## tetragonal ordered CaLaAg4Si3.5Ge0.5 (No. 139), dopants on nearby sites
HISS results
density of states within about 0.4 eV of the Fermi level: 0.219 states/eV per atom